C5FeO5 (C2/c, No. 15) (at 3 gigapascals) was studied in r²SCAN+rVV10 (remark: doubtful), where its hole mass (harmonic mean over directions) equals 5.212 m_e.
Be2Mg3Se2Te3 (R3m, No. 160) was studied in DFT-PBEsol, where its hole mass (harmonic mean over directions) equals 0.441 m_e.